At the HSE06 level, F substituting for Ge in zincblende Ge0.5Si0.5 (space group F-43m) (remark: unreliable, as a larger cell changes the relaxation energy greatly) shows a relaxation energy for electron capture in charge state 0 of 0.51 eV.

According to r2SCAN, the Ga-vacancy pair (Ga_Hf–Vac_O) in ordered Hf0.5Zr0.5O2 (space group Pc) (2Hf+1Zr-coordinated O site (mean 2.11 Å), net spin polarization 1 μB in the -2 charge state and 0 μB in the -3 charge state) (remark: it has rearranged away from the named sites; such values missed their lab check) has an energy released on relaxing charge state -2 from the equilibrium geometry of charge state -3 to its own of 0.78 eV, an electron–phonon coupling strength (Huang–Rhys factor) in charge state -2, from the geometry of charge state -3 of 30, an effective phonon energy at charge -2, -2/-3 configuration coordinate of 19 meV, an energy released on relaxing charge state -3 from the equilibrium geometry of charge state -2 to its own of 0.66 eV, an electron–phonon coupling strength (Huang–Rhys factor) in charge state -3, from the geometry of charge state -2 of 22 and an effective phonon energy at charge -3, -2/-3 configuration coordinate of 20 meV.

At the HSE06 level, B on the N site in BN (boron nitride) (space group F-43m) (N↑ − N↓ equivalent to 0 μB at q = +4 and 1 μB at q = +3) (remark: one charge is never the lowest (negative U); an unsure charge correction; such values missed their lab check) shows an energy released on relaxing charge state +4 from the equilibrium geometry of charge state +3 to its own of 1.71 eV, an electron–phonon coupling strength (Huang–Rhys factor) in charge state +4, from the geometry of charge state +3 of 22, an effective phonon energy at charge +4, +4/+3 configuration coordinate of 72 meV, an energy released on relaxing charge state +3 from the equilibrium geometry of charge state +4 to its own of 1.75 eV, an electron–phonon coupling strength (Huang–Rhys factor) in charge state +3, from the geometry of charge state +4 of 23 and an effective phonon energy at charge +3, +4/+3 configuration coordinate of 74 meV.

At the HISS level, the Al-Pt pair (Al_Si–Pt_Si) in diamond cubic silicon (space group Fd-3m) (N↑ − N↓ equivalent to 0 μB at q = +1 and 1 μB at q = 0) (remark: such values missed their lab check) shows an energy released on relaxing charge state +1 from the equilibrium geometry of charge state 0 to its own of 0.16 eV, an electron–phonon coupling strength (Huang–Rhys factor) in charge state +1, from the geometry of charge state 0 of 12, an effective phonon energy at charge +1, +1/0 configuration coordinate of 14 meV, an energy released on relaxing charge state 0 from the equilibrium geometry of charge state +1 to its own of 0.17 eV, an electron–phonon coupling strength (Huang–Rhys factor) in charge state 0, from the geometry of charge state +1 of 13 and an effective phonon energy at charge 0, +1/0 configuration coordinate of 14 meV.

According to DD-r²SCAN, the Mg-C pair (Mg_Si–C_i) in 4H-silicon carbide (space group P63mc) (Si site with quasi-cubic stacking, spin magnetic moments of 1 μB in the +1 charge state and 0 μB in the 0 charge state, with the 0 state in a metastable atomic configuration) (remark: it has rearranged away from the named sites; such values missed their lab check) has an energy released on relaxing charge state +1 from the equilibrium geometry of charge state 0 to its own of 0.82 eV, an electron–phonon coupling strength (Huang–Rhys factor) in charge state +1, from the geometry of charge state 0 of 15, an effective phonon energy at charge +1, +1/0 configuration coordinate of 50 meV, an energy released on relaxing charge state 0 from the equilibrium geometry of charge state +1 to its own of 0.70 eV, an electron–phonon coupling strength (Huang–Rhys factor) in charge state 0, from the geometry of charge state +1 of 13 and an effective phonon energy at charge 0, +1/0 configuration coordinate of 51 meV.

At the HSE06 level, Mn substituting for Al in rhombohedral lanthanum aluminate (N↑ − N↓ equivalent to 4 μB at q = 0 and 5 μB at q = -1) (remark: such values missed their lab check) shows an energy released on relaxing charge state 0 from the equilibrium geometry of charge state -1 to its own of 1.41 eV, an electron–phonon coupling strength (Huang–Rhys factor) in charge state 0, from the geometry of charge state -1 of 38, an effective phonon energy at charge 0, 0/-1 configuration coordinate of 32 meV, an energy released on relaxing charge state -1 from the equilibrium geometry of charge state 0 to its own of 1.50 eV, an electron–phonon coupling strength (Huang–Rhys factor) in charge state -1, from the geometry of charge state 0 of 42 and an effective phonon energy at charge -1, 0/-1 configuration coordinate of 31 meV.

At the DD-r²SCAN level, a vacancy of O next to a vacancy of O in α-Al2O3 (space group R-3c) (net spin 1 μB at charge -1 and 0 μB at charge -2) (remark: such values missed their lab check) shows an energy released on relaxing charge state -1 from the equilibrium geometry of charge state -2 to its own of 1.22 eV, an electron–phonon coupling strength (Huang–Rhys factor) in charge state -1, from the geometry of charge state -2 of 25, an effective phonon energy at charge -1, -1/-2 configuration coordinate of 39 meV, an energy released on relaxing charge state -2 from the equilibrium geometry of charge state -1 to its own of 1.23 eV, an electron–phonon coupling strength (Huang–Rhys factor) in charge state -2, from the geometry of charge state -1 of 24 and an effective phonon energy at charge -2, -1/-2 configuration coordinate of 41 meV.

According to HISS, Zr on Si's site next to interstitial Li in alpha-quartz SiO2 (space group P3221) (net spin 1 μB at charge 0 and 0 μB at charge -1) (remark: a lower electronic state was found; such values missed their lab check) has an energy released on relaxing charge state 0 from the equilibrium geometry of charge state -1 to its own of 3.96 eV and an energy released on relaxing charge state -1 from the equilibrium geometry of charge state 0 to its own of 2.61 eV.

At the HSE06 level, the F-F pair (F_i–F_i) in InGaZnO4 (IGZO) (space group P2/m) (cation-ordered structure, total magnetic moment 0 μB for q = 0 and 1 μB for q = -1, metastable configuration at q = 0) (remark: a lower electronic state was found; it has rearranged away from the named sites; one charge is never the lowest (negative U); such values missed their lab check) shows an energy released on relaxing charge state 0 from the equilibrium geometry of charge state -1 to its own of 2.24 eV.

According to HSE06, an Y vacancy defect in cubic yttrium oxide (space group Ia-3) (6-fold O-coordinated Y site, mean distance 2.28 Å, total magnetic moment 0 μB for q = -1 and 1 μB for q = -2, metastable configuration for q = -2) (remark: one charge is never the lowest (negative U); a lower electronic state was found; from an extrapolated curve; such values missed their lab check) has an energy released on relaxing charge state -2 from the equilibrium geometry of charge state -1 to its own of 4.49 eV.

At the HSE06 level, C substituting for O in tetragonal rutile tin dioxide (N↑ − N↓ equivalent to 0 μB at q = 0 and 1 μB at q = -1) (remark: one charge is never the lowest (negative U); a lower electronic state was found; such values missed their lab check) shows an energy released on relaxing charge state 0 from the equilibrium geometry of charge state -1 to its own of 0.81 eV, an electron–phonon coupling strength (Huang–Rhys factor) in charge state 0, from the geometry of charge state -1 of 20, an effective phonon energy at charge 0, 0/-1 configuration coordinate of 33 meV, an energy released on relaxing charge state -1 from the equilibrium geometry of charge state 0 to its own of 0.83 eV, an electron–phonon coupling strength (Huang–Rhys factor) in charge state -1, from the geometry of charge state 0 of 19 and an effective phonon energy at charge -1, 0/-1 configuration coordinate of 35 meV.

According to HISS, N on C's site next to a vacancy of C in C (space group Fd-3m) (net spin 1 μB at charge 0 and 2 μB at charge -1) (remark: may be a broken-symmetry spin state; such values missed their lab check) has an energy released on relaxing charge state 0 from the equilibrium geometry of charge state -1 to its own of 0.13 eV, an electron–phonon coupling strength (Huang–Rhys factor) in charge state 0, from the geometry of charge state -1 of 1.5, an effective phonon energy at charge 0, 0/-1 configuration coordinate of 85 meV, an energy released on relaxing charge state -1 from the equilibrium geometry of charge state 0 to its own of 0.12 eV, an electron–phonon coupling strength (Huang–Rhys factor) in charge state -1, from the geometry of charge state 0 of 1.4 and an effective phonon energy at charge -1, 0/-1 configuration coordinate of 83 meV.

According to DD-r²SCAN, the S-H pair (S_O–H_i) in m-hafnium oxide (oxygen site having 3 hafnium neighbours, mean distance 2.08 Å, excess of spin-up over spin-down worth 0 μB at charge +1 and 1 μB at charge 0) (remark: one charge is never the lowest (negative U); from an extrapolated curve; such values missed their lab check) has an energy released on relaxing charge state 0 from the equilibrium geometry of charge state +1 to its own of 0.86 eV and an electron–phonon coupling strength (Huang–Rhys factor) in charge state 0, from the geometry of charge state +1 of 24.

According to HISS, As substituting for O in baddeleyite (zirconia) (4-fold Zr-coordinated O site, mean distance 2.21 Å, total magnetic moment 0 μB for q = +3 and 1 μB for q = +2, metastable configuration for q = +2) (remark: it has rearranged away from the named sites; one charge is never the lowest (negative U); such values missed their lab check) has an energy released on relaxing charge state +3 from the equilibrium geometry of charge state +2 to its own of 1.01 eV, an electron–phonon coupling strength (Huang–Rhys factor) in charge state +3, from the geometry of charge state +2 of 21, an effective phonon energy at charge +3, +3/+2 configuration coordinate of 42 meV and an effective phonon energy at charge +2, +3/+2 configuration coordinate of 39 meV.

According to HSE06, Tc substituting for Al in wurtzite aluminum nitride (space group P63mc) (N↑ − N↓ equivalent to 5 μB at q = -1 and 4 μB at q = -2) (remark: such values missed their lab check) has an energy released on relaxing charge state -1 from the equilibrium geometry of charge state -2 to its own of 0.84 eV, an electron–phonon coupling strength (Huang–Rhys factor) in charge state -1, from the geometry of charge state -2 of 27, an effective phonon energy at charge -1, -1/-2 configuration coordinate of 26 meV, an energy released on relaxing charge state -2 from the equilibrium geometry of charge state -1 to its own of 0.66 eV, an electron–phonon coupling strength (Huang–Rhys factor) in charge state -2, from the geometry of charge state -1 of 20 and an effective phonon energy at charge -2, -1/-2 configuration coordinate of 25 meV.

At the HSE06 level, Si on the Hf site in zircon-type hafnium silicate (N↑ − N↓ equivalent to 1 μB at q = -1 and 0 μB at q = -2) (remark: such values missed their lab check) shows an energy released on relaxing charge state -1 from the equilibrium geometry of charge state -2 to its own of 1.63 eV, an electron–phonon coupling strength (Huang–Rhys factor) in charge state -1, from the geometry of charge state -2 of 30, an effective phonon energy at charge -1, -1/-2 configuration coordinate of 50 meV, an energy released on relaxing charge state -2 from the equilibrium geometry of charge state -1 to its own of 1.51 eV, an electron–phonon coupling strength (Huang–Rhys factor) in charge state -2, from the geometry of charge state -1 of 35 and an effective phonon energy at charge -2, -1/-2 configuration coordinate of 38 meV.

According to DD-r²SCAN, P substituting for Se in zincblende zinc selenide (N↑ − N↓ equivalent to 0 μB at q = +1 and 1 μB at q = 0) (remark: such values missed their lab check) has an energy released on relaxing charge state 0 from the equilibrium geometry of charge state +1 to its own of 2.65 eV.

At the HSE06 level, Cd on Ga's site next to a vacancy of Ga in wurtzite GaN (space group P63mc) (net spin 0 μB at charge 0 and 1 μB at charge -1, in a metastable form at charge -1) (remark: the same atoms are lower as another defect; such values missed their lab check) shows an energy released on relaxing charge state 0 from the equilibrium geometry of charge state -1 to its own of 1.00 eV, an electron–phonon coupling strength (Huang–Rhys factor) in charge state 0, from the geometry of charge state -1 of 29, an effective phonon energy at charge 0, 0/-1 configuration coordinate of 31 meV, an energy released on relaxing charge state -1 from the equilibrium geometry of charge state 0 to its own of 0.98 eV, an electron–phonon coupling strength (Huang–Rhys factor) in charge state -1, from the geometry of charge state 0 of 31 and an effective phonon energy at charge -1, 0/-1 configuration coordinate of 28 meV.

At the r2SCAN level, C substituting for O in MgO (magnesium oxide) (space group Fm-3m) (N↑ − N↓ equivalent to 1 μB at q = +5 and 0 μB at q = +4) (remark: it has rearranged away from the named sites; one charge is never the lowest (negative U); an unsure charge correction; one charge would lose its carrier to a band; from an extrapolated curve; such values missed their lab check) shows an energy released on relaxing charge state +5 from the equilibrium geometry of charge state +4 to its own of 1.56 eV and an electron–phonon coupling strength (Huang–Rhys factor) in charge state +5, from the geometry of charge state +4 of 20.

According to r2SCAN, the Hf-vacancy pair (Hf_Si–Vac_N) in β-silicon nitride (nitrogen site having 3 silicon neighbours, mean distance 1.73 Å, excess of spin-up over spin-down worth 1 μB at charge +2 and 0 μB at charge +1) (remark: one charge is never the lowest (negative U); one charge would lose its carrier to a band; from an extrapolated curve; such values missed their lab check) has an energy released on relaxing charge state +2 from the equilibrium geometry of charge state +1 to its own of 1.08 eV.

According to HISS, the vacancy-Li pair (Vac_Ge–Li_i) in diamond-cubic germanium (space group Fd-3m) (N↑ − N↓ equivalent to 1 μB at q = -2 and 0 μB at q = -3) (remark: from an extrapolated curve; such values missed their lab check) has an energy released on relaxing charge state -2 from the equilibrium geometry of charge state -3 to its own of 0.22 eV and an electron–phonon coupling strength (Huang–Rhys factor) in charge state -2, from the geometry of charge state -3 of 17.

According to HISS, Cu substituting for Ge in rutile germanium dioxide (space group P42/mnm) (N↑ − N↓ equivalent to 4 μB at q = +1 and 3 μB at q = 0) (remark: such values missed their lab check) has an energy released on relaxing charge state +1 from the equilibrium geometry of charge state 0 to its own of 1.29 eV, an electron–phonon coupling strength (Huang–Rhys factor) in charge state +1, from the geometry of charge state 0 of 29, an effective phonon energy at charge +1, +1/0 configuration coordinate of 38 meV, an energy released on relaxing charge state 0 from the equilibrium geometry of charge state +1 to its own of 1.27 eV, an electron–phonon coupling strength (Huang–Rhys factor) in charge state 0, from the geometry of charge state +1 of 27 and an effective phonon energy at charge 0, +1/0 configuration coordinate of 41 meV.

At the DD-r²SCAN level, the N-vacancy pair (N_O–Vac_O) in monoclinic gallium oxide (4-fold Ga-coordinated O site (mean distance 2.01 Å) and 3-fold Ga-coordinated O site (mean distance 1.87 Å), total magnetic moment 0 μB for q = +3 and 1 μB for q = +2) (remark: a lower electronic state was found; the pair isn't bound at some charges; such values missed their lab check) shows an energy released on relaxing charge state +3 from the equilibrium geometry of charge state +2 to its own of 2.41 eV, an electron–phonon coupling strength (Huang–Rhys factor) in charge state +3, from the geometry of charge state +2 of 33, an effective phonon energy at charge +3, +3/+2 configuration coordinate of 73 meV and an effective phonon energy at charge +2, +3/+2 configuration coordinate of 35 meV.

At the r2SCAN level, a native Ga interstitial in cubic gallium phosphide (N↑ − N↓ equivalent to 1 μB at q = 0 and 0 μB at q = -1) (remark: one charge is never the lowest (negative U); such values missed their lab check) shows an energy released on relaxing charge state 0 from the equilibrium geometry of charge state -1 to its own of 0.19 eV, an electron–phonon coupling strength (Huang–Rhys factor) in charge state 0, from the geometry of charge state -1 of 14, an effective phonon energy at charge 0, 0/-1 configuration coordinate of 12 meV, an energy released on relaxing charge state -1 from the equilibrium geometry of charge state 0 to its own of 0.29 eV, an electron–phonon coupling strength (Huang–Rhys factor) in charge state -1, from the geometry of charge state 0 of 18 and an effective phonon energy at charge -1, 0/-1 configuration coordinate of 16 meV.